formula; space group; system; method; remark; result
α-cristobalite SiO2(101) with 4.9 single silanols per nm²; -; "band of the rock of CH3 bonded to Si (the highest in wavenumber of 4 such; one mode per cell) at the reacting site after the step O-H* + SiMe3Cl → O-SiMe2Cl* + CH4, 1.6 nm² cell"; r²SCAN+rVV10; "such values missed their lab check in r2SCAN+rVV10; the product may have lower forms"; harmonic vibrational frequency 868 cm-1
alpha-Al2O3; R-3c; Hf on Al's site next to interstitial H, charge -2, C1 symmetry, local vibrational mode: the 2nd highest of 3; PBEsol at r²SCAN's lattice; -; harmonic frequency 1709 cm-1